| Formula | Space group | Case | Theory | Remark | ²⁷Al principal hyperfine constant Aii (smallest in magnitude) [MHz] | ²⁷Al principal hyperfine constant Aii (middle in magnitude) [MHz] | ²⁷Al principal hyperfine constant Aii (largest in magnitude) [MHz] |
|---|---|---|---|---|---|---|---|
| wurtzite AlN | P63mc | Hf on Al's site next to a vacancy of Al, charge +1, spin 3/2, about Cs symmetry, nucleus: Al with 4 N at 1.85 to 1.89 Å, 3.82 Å from the atom with the most spin, mean of 2 alike | HSE | the ground state is unsure; the isotropic part lacks core polarization | -7.70 | -9.05 | -9.26 |
| alpha-Al2O3 | R-3c | Hf on Al's site next to a vacancy of Al, charge +1, spin 3/2, about C1 symmetry, nucleus: Al with 6 O at 1.83 to 1.96 Å, 3.71 Å from the atom with the most spin | HSE | the ground state is unsure; the isotropic part lacks core polarization | -11.7 | -12.1 | -13.2 |